Simulation summary

Within B3LYP-D4/C-PCM with no outer waters, aqueous [Ce(OH)2(H2O)5]⁺ (distorted capped trigonal prismatic, doublet) is found to have a minimum Ce–OH bond distance of 2.259 Å, a max. cerium–hydroxide bond length r(Ce–OH) of 2.269 Å, a min. Ce–water bond length of 2.616 Å and a largest Ce–O_w bond distance of 2.708 Å.
Within B3LYP-D4/C-PCM with no outer waters, the aqueous species Ce(OH)3(H2O)4⁺ (pentagonal dipyramidal, spin singlet) is found to have a minimum Ce–OH bond distance of 2.144 Å, a max. cerium–hydroxide bond length r(Ce–OH) of 2.152 Å, a min. Ce–water bond length of 2.562 Å and a largest Ce–O_w bond distance of 2.610 Å.